Computed values

[RPBE] the (10-16)[1-210] symmetric tilt grain boundary in hcp Ti (remark: the same calculation in r2SCAN missed its lab check): γGB = 0.784 J/m^2
[r²SCAN] the Σ9 (114) twin boundary in B20 CoSi (remark: not checked against measurements): γGB = 1.474 J/m^2, interface excess volume per area = 0.28 angstrom